{"compound": "BaSrSn", "space_group": "P4/nmm", "method": "r2SCAN+rVV10", "mass density [g/cm^3]": 4.54, "signed distance to the hull of all other phases (positive above) [meV atom⁻¹]": 52, "cohesive energy Ec [eV atom⁻¹]": 3.30}